Simulation summary

melt-quenched amorphous InGaZnO4 (quench rate 3 K/ps), Zn atom (neighbours O at 1.87, 1.92 and 2.01 Å; H at 1.65 Å; nearest metal Zn at 2.87 Å; 1.65 Å from the defect) at an O vacancy holding two H (charge 0; as two H on metals; the missing O was bonded to 2 In, 1 Ga and 1 Zn; nearest metals Ga at 1.7 Å, Zn at 2.0 Å, In at 2.2 Å, In at 2.6 Å and Zn at 3.3 Å)
functional: DFT (r2SCAN)
remark: such values missed their lab check; a learned potential made the glass
quadrupole coupling C_Q of ⁶⁷Zn: -21.8 MHz
field-gradient asymmetry η: 0.75